Computed values

Compound  Space group  System  Theory  Remark  Result
c-CH2CH2CH2CH2CH2CH/Mo(111)  -  -  rev-vdW-DF2  -  shortest C-Mo distance (adsorbate C, surface Mo) 2.27 Å; shortest H-Mo distance (adsorbate H, surface Mo) 2.14 Å; C–H bond distance in the adsorbate 1.14 Å; longest C-C bond length in the adsorbate 1.54 Å
isolated neutral W–Pt atom pair  -  lowest electronic state found, positive if the Pt end is positive  scalar-relativistic r2SCAN  -  μ at 1.6 Å separation 0.62 D; μ at 1.8 Å separation 0.24 D; μ at 2 Å separation -1.47 D; μ at 2.2 Å separation -2.11 D
an isolated pair of neutral Ca and W atoms  -  lowest electronic state found, relative to the separate atoms  scalar-relativistic CCSD(T)  not checked against measurements; lacks spin-orbit coupling, which matters here  pair potential V(r) at r = 1.6 Å 10.09 eV; pair potential V(r) at r = 1.8 Å 4.322 eV; pair potential V(r) at r = 2.2 Å 1.075 eV; pair potential V(r) at r = 2.4 Å -0.057 eV; pair potential V(r) at r = 2.6 Å -0.673 eV
Al2O3  -  recoiling Al atom, corundum structure, bonded to 6 O, 190-atom cell at 0 K, kicked along [1 -0.81 -0.19 -0.49], 39° from pointing at a bonded neighbour, on a line that passes 0.7 Å from the Al atom 3.1 Å ahead, one trajectory after a recoil of 56.3 eV  DFT-r2SCAN  not checked against measurements  max. PE over trajectory frames (perfect lattice taken as zero) 38.43 eV
gas-phase dissociation YCp3⁺ → YCp2⁺ + Cp  -  -  ωB97M-V//ωB97X-D3(BJ)  not checked against measurements  dissociation energy at 0 K 1.67 eV
N occupying the oxygen site in amorphous 2:1:3 In-Ga-Zn oxide  -  at an O site originally bonded to Ga at 1.87 Å, Zn at 1.97 Å, Zn at 2.02 Å, Zn at 2.20 Å  HSE06 (relaxed in HSE06)  a learned potential made the glass; not checked against measurements, and a related check on crystals missed; the RPA puts such levels lower in energy; one site in one model  (+/-) defect level below the bottom of the conduction band 0.79 eV
the reaction SiF2(CH3)2* → SiF(CH3)2* + F* on W(110)  -  -  rev-vdW-DF2  not checked against measurements  reaction energy relative to isolated adsorbed species, without coadsorbate interactions -0.49 eV
NbAs  No. 109  free-standing [100] nanowire (d = 1.02 nm), 16 atoms per repeat, as Nb8As8, 300 K, current along the wire  DFT-r2SCAN  not checked against measurements; partly reconstructed from the ideal cut; magnetic here, unlike the bulk, perhaps spuriously  ballistic conductance G_b with E_F shifted by -0.2 eV 3.15 G₀; ballistic conductance G_b with E_F shifted by -0.1 eV 2.36 G₀; ballistic conductance G_b with E_F shifted by +0.1 eV 3.60 G₀; ballistic conductance G_b with E_F shifted by +0.2 eV 3.79 G₀
gas-phase electron-impact dissociative ionization e + TiCl(OH)3 → Ti(OH)3⁺ + Cl + 2e  -  -  B2GP-PLYP-D3(BJ)//ωB97X-D3(BJ)  not checked against measurements  thermochemical onset at 0 K 11.54 eV
gas-phase EI fragmentation pathway MoCl4(OH) + e⁻ → [MoCl4]⁺ + OH + 2e⁻  -  -  B2GP-PLYP-D3(BJ)//ωB97X-D3(BJ)  not checked against measurements  thermochemical onset at 0 K 11.22 eV
bare Mo(110) surface relative to amorphous SiO2 with 4.1 OH nm⁻²  -  initial uptake of dicarbonyl(methylcyclopentadienyl)(nitrosyl)molybdenum after the inhibitor acetylacetone (enol) (100 Pa; a layer with a one-molecule gap in each cell wherever it stays), precursor at 10 Pa  transition-state theory on optB88-vdW//r2SCAN+rVV10 (no better than guessing on published processes)  r2SCAN+rVV10 missed its lab check on sticking probabilities; first steps on ideal surfaces, not a film's selectivity; one patch of a glass that a learned potential made; the slab has a lower form; this approach missed its lab check on selectivity; uptake on Mo(110) may be too high  orders of magnitude by which uptake on Mo(110) is faster than on SiO2 at 250 °C 9.9; orders of magnitude by which uptake on Mo(110) is faster than on SiO2 at 350 °C 9.1
H-covered Ge(110)  -  reaction H* + H* → H2(g) (recombinative desorption) at two bonded surface atoms (Ge-H and Sn-H), 1.36 nm² cell  transition-state theory on RPBE//r2SCAN+rVV10  r2SCAN+rVV10 missed its lab check on barriers; a higher saddle may lie on the way; the surface rearranged as it relaxed  common logarithm of the reaction rate constant over the barrier (s⁻¹) at T = 300 °C -0.7; common logarithm of the reaction rate constant over the barrier (s⁻¹) at T = 400 °C 1.5; common logarithm of the reaction rate constant over the barrier (s⁻¹) at T = 500 °C 3.1